Computed values

When the initial uptake of tetrakis(dimethylamido)hafnium after the inhibitor (dimethylamino)trimethylsilane (100 Pa; a layer with a one-molecule gap in each cell wherever it stays) on TiN(111), with a full layer of NH in the places of the next N versus amorphous HfO2 with 6.7 OH per nm² (10 Pa precursor partial pressure) is calculated with transition-state theory on r²SCAN+rVV10 (no better than guessing on published processes) (remark: this method missed its lab check on sticking probabilities; first steps on ideal surfaces, not a film's selectivity; one patch of a glass that a learned potential made; this approach missed its lab check on selectivity; uptake on HfO2 is rough), the log10 of the uptake rate on NH-covered TiN over that on HfO2 (150 °C) is -7.2 and the log10 of the uptake rate on NH-covered TiN over that on HfO2 (250 °C) is -7.5.
When a free-standing (011) film of 8 cation layers cut from monoclinic (P21/c) Hf0.5Zr0.5O2 (Hf and Zr in alternate planes, bare) is calculated with HSE06 on r²SCAN+rVV10 geometries (remark: this method missed its lab check; the k-mesh can miss a band edge), the average bulk-referenced IP of the two surfaces is 6.96 eV.